Calculated properties

With PBEsol, we obtain for the band of the Si-H stretch of SiH bonded to three Si (2 modes per cell) at the reacting site after the step Ga(CH3)3(g) → Ga(CH3)2* + CH3* (at two bonded surface atoms (bare Si and bare Si)) on Si(110) surface with all other sites capped by H (1.3 nm² per periodic cell) (remark: the product may have lower forms) an average length of the stretching bonds of 1.514 Å. With r2SCAN, we obtain for a Mg atom occupying a Cu lattice site neighboring a Na atom occupying a Cu lattice site (Mg_{Cu}–Na_{Cu}) in cuprite (Cu2O) (charge-state-specific ground-state geometry) (remark: not checked against measurements) a lowest principal value of the force dipole tensor at defect charge q = +1, Fermi level at the top of the valence band (positive when it dilates the crystal) of -13.6 eV, an intermediate principal double-force moment of the defect (elastic dipole, positive = expansive), charge +1, Fermi level at the top of the valence band of -12.4 eV and a maximum eigenvalue of the elastic dipole tensor Pij for q = +1 and EF = E_VBM (positive = expansive) of -9.8 eV. With optB86b-vdW, we obtain for a bilayer of PtSSe (S-Pt-Se from the bottom) on GaS midway between AbbA BcA and AbbA CaB stacking (sites labeled bottom to top, uppercase for anions and lowercase for cations, strained to the same lattice parameter) (remark: not checked against measurements) a change in electrostatic potential from the bottom vacuum to the top vacuum of 553.6 mV. With HSE06, we obtain for a C atom occupying a Sb lattice site (C_{Sb}) in tetragonal GaAlSb2 (space group P-4m2, tetragonal) (atomically ordered alloy, each species in equilibrium with its pure elemental phase) (remark: not checked against measurements) a formation energy with the Fermi level at midgap of 2.23 eV, an equilibrium charge state for a mid-gap Fermi level of -1 e and a defect formation energy at the valence band maximum (q = -1) of 2.78 eV. Calculations on C on O's site next to Ti on Hf's site in monoclinic HfO2 (space group P21/c) (charge -2, on the O site with 4 Hf at 2.14 to 2.25 Å) with r2SCAN (remark: such values missed their lab check, which had only other elements; the frozen core may make Hf's shifts 10 to 20% too large) yield a Hf 4f XPS binding energy shift from the pristine host (initial-state approximation, one atom 2.6 Å away from the defect center) of -0.92 eV, a Hf 4f XPS binding energy shift from the pristine host (initial-state approximation, one atom 2.7 Å away from the defect center) of -0.91 eV and a Hf 4f XPS binding energy shift from the pristine host (initial-state approximation, one atom 3.0 Å away from the defect center) of -0.73 eV. Calculations on the reaction Al(N(CH3)2)I2* → Al(N(CH3)2)I* + I* on Al-terminated D023-ZrAl3(110) with harmonic transition-state theory on rev-vdW-DF2 (remark: this method missed its lab check on barriers; no saddle was found on the path) yield a log10 of the reverse reaction rate per site in s⁻¹ at unit coverages and 300 °C of 10.5 and a log10 of the reactive sticking coefficient at 300 °C of 0.0. Calculations on the 17 O atoms (those within 4 Å of the defect) at an O vacancy with one H 2.6 Å away (charge -1; as H on metal; the missing O was bonded to 1 Ga and 3 Zn; the metals nearest to the vacant site are Ga at 1.5 Å, Zn at 1.7 Å, Zn at 1.8 Å, Zn at 3.0 Å and Ga at 3.3 Å) in a-In–Ga–Zn–O with cation ratio In:Ga:Zn = 1:3:2 with r2SCAN (remark: not checked against measurements; a learned potential made the glass; metals trap two of the electrons, and in HSE06 such forms are almost never as stable as charge +1; without the cell's charged background, about 0.2 eV higher per unit of positive charge) yield an average O 1s XPS binding-energy shift (initial-state approximation, referenced to the same atoms without the defect) of -0.16 eV. Calculations on the etch step (*Ge)2(*GeH)Ge• + F2(g) → (*Ge)2(*GeH)GeF + F(g) (the dangling bond taking F from F2) on H/Ge(100)-(2×1) with H-Ge-Ge-H dimers (A_cell = 1.28 nm²) with HSE06-D3(BJ)//r2SCAN+rVV10 with a ωB97M-V cluster correction (remark: r2SCAN+rVV10 missed its lab check on barriers; no saddle was found; other bonds change too; semilocal DFT tends to lower or remove radicals' barriers) yield an overall energy barrier (largest increase from any state to a subsequent one, including desorption) of 3.30 eV. Calculations on interstitial P in TiSi2 (space group Fddd) (another low site, P takes a site of Si and pushes that atom out, P next to 5 Ti and 8 Si, host Si displaced off the lattice sites, 0.04 Å from the nearest ideal Si site) with PBEsol on rescaled r2SCAN geometries (remark: not checked against measurements; the lowest interstitial has a host atom off its site, which may take a high barrier to reach) yield a ZPE-uncorrected site energy measured from the r2SCAN-preferred phosphorus site (coordination of 5 Ti and 9 Si, host silicon displaced off the lattice sites) of 0.01 eV. With r2SCAN, we obtain for an In atom (neighbours O at 2.02, 2.07, 2.08 and 2.18 Å; nearest metal Ga at 2.98 Å; 1.85 Å from the defect) at an O vacancy with one H 4.1 Å away (charge 0; as H on metal; the missing O was bonded to 2 In, 1 Ga and 1 Zn; the metals nearest to the vacant site are In at 1.9 Å, In at 2.1 Å, Zn at 2.2 Å, Ga at 3.3 Å and Ga at 3.4 Å) in amorphous InGaZnO4 (remark: a learned potential made the glass; it may ionize in a larger cell; this form is never the stable one in HSE06) a s contribution to the local spin moment in the PAW sphere of 0.013 electrons, a p component of the local spin magnetization in the PAW sphere of 0.016 electrons and a d spin density integrated over the atom's PAW sphere of 0.012 electrons. With r2SCAN+rVV10 with HSE06 band edges, we obtain for Si on Se's site in orthorhombic Sb2Se3 (space group Pnma) (on the 4c site with 3 Sb neighbours at a mean 2.87 Å, in the growth that favours it most, with chemical potentials relative to the elements of -0.54 eV for Si and -0.48 eV for Se) (remark: not checked against measurements) a defect formation energy at the valence band maximum (q = -2) of 4.00 eV and a formation energy with the Fermi level at midgap of 2.03 eV. Calculations on an As atom (bonded to 3 H, and to W of the surface) of intact adsorbed AsH3 on clean W(110) surface (adsorbed at an areal density of 0.88/nm²) with r2SCAN on r2SCAN+rVV10 geometries (remark: at best metastable, as a reacted form is lower) yield a Bader atomic charge q(As) in the electronic ground state of 0.66 e, a Bader charge on As in the core-hole state, including the charge of the hole of 0.35 e and a change in adsorbate Bader electron population from the ground state to the core-hole state (overestimates electron transfer) of 0.73. Calculations on gaseous Ir(allyl)(CO)2 (name: (allyl)dicarbonyliridium) with binary-encounter-Bethe (BEB) theory on G0W0 levels//ωB97X-D3(BJ) (remark: not checked against measurements) yield a total electron-impact ionization cross section at 8 eV of 0.00221 Å², a total electron-impact ionization cross section at 10 eV of 0.674 Å², a total electron-impact ionization cross section at 12 eV of 1.98 Å², a total electron-impact ionization cross section at 15 eV of 4.07 Å², a total electron-impact ionization cross section at 20 eV of 8.33 Å² and a total electron-impact ionization cross section at 30 eV of 14.7 Å². Calculations on an O atom (bonded to 4 Zn; 2.49 Å from the defect) at an O vacancy with one H 2.1 Å away (charge -1; as H on metal; the missing O was bonded to 1 Ga and 2 Zn; the metals nearest to the vacant site are Ga at 1.5 Å, Zn at 1.6 Å, Zn at 1.9 Å, Ga at 3.3 Å and Zn at 3.4 Å) in a-In–Ga–Zn–O with cation ratio In:Ga:Zn = 1:1:4 with HSE06 on r2SCAN geometries (remark: such values missed their lab check; a learned potential made the glass; it may ionize in a larger cell; metals trap two of the electrons, and in HSE06 such forms are almost never as stable as charge +1; the sign means little, as η is near 1) yield a ¹⁷O quadrupolar coupling constant C_Q of -2.22 MHz. Calculations on Nb/Pt(100), single adatom at a close-packed step with transition-state theory on r2SCAN+rVV10 (remark: this method missed its lab check on barriers; the adatom is metastable, as it's lower once it enters or rearranges the surface) yield a Γ_edge per path for hops along the step foot at 25 °C of 1e-05 s⁻¹, a Γ_edge per path for hops along the step foot at 100 °C of 0.036 s⁻¹, a Γ_edge per path for hops along the step foot at 250 °C of 400 s⁻¹ and a Γ_edge per path for hops along the step foot at 400 °C of 71000 s⁻¹. With G0W0@ωB97X-D3(BJ)//ωB97X-D3(BJ), we obtain for gaseous MoH(CO)4 (name: tetracarbonylhydridomolybdenum) (remark: not checked against measurements) an EB of occupied level 7 (numbered from the HOMO, degenerate levels grouped) of 14.4 eV, an EB of occupied level 8 (numbered from the HOMO, degenerate levels grouped) of 15.5 eV, an EB of occupied level 9 (numbered from the HOMO, degenerate levels grouped) of 15.7 eV, an EB of occupied level 10 (numbered from the HOMO, degenerate levels grouped) of 16.0 eV, an EB of occupied level 11 (numbered from the HOMO, degenerate levels grouped) of 18.7 eV and an EB of occupied level 12 (numbered from the HOMO, degenerate levels grouped) of 19.1 eV.